Calculated properties

* α-quartz SiO₂(0001) carrying 9.7 F per nm², etch step (*O)2SiF2 + F(g) → (*O)SiF3 + *O• (F• breaking the Si-O back bond, from the Si side), 1.44 nm² supercell: transition-state theory on HSE06-D3(BJ)//r2SCAN+rVV10 with a CCSD(T) cluster correction (remark: this method missed its lab check on barriers; semilocal DFT tends to lower or remove radicals' barriers) base-10 logarithm of the forward rate per unoccupied site in s⁻¹, from the gas at 1 Torr, 25 °C -16.9, base-10 logarithm of the forward rate per unoccupied site in s⁻¹, from the gas at 1 Torr, 250 °C -8.0, base-10 logarithm of the forward rate per unoccupied site in s⁻¹, from the gas at 1 Torr, 600 °C -3.3